ZnZrF6 (R-3); r²SCAN; net magnetic moment μ 0.00 μ_B/atom